DFT results

Task: estimate the r2SCAN result for S<sub>i</sub><sup>×</sup> in triclinic Sr<sub>2</sub>B<sub>2</sub>S<sub>5</sub> (P1) (36 atoms per supercell).
Answer: maximum displacement of a host atom from its unrelaxed position 0.705 angstrom

Task: estimate the HSE06 result for V<sub>O</sub><sup>×</sup> (site 2 of 2) in tetragonal ScGe<sub>2</sub>TaO<sub>8</sub> (I-4) (24 atoms per supercell).
Answer: maximum displacement of a host atom from its unrelaxed position 0.374 angstrom

Q: What does rVV10 give for a neutral Cu interstitial in LaHCl2 (R3m) (28-atom cell)?
A: The maximum displacement of a host atom from its unrelaxed position is 0.413 angstrom.

Task: estimate the r2SCAN result for O<sub>i</sub><sup>×</sup> in orthorhombic LaTaN<sub>2</sub>O (Pbcm) (40 atoms per supercell).
Answer: maximum displacement of a host atom from its unrelaxed position 0.496 angstrom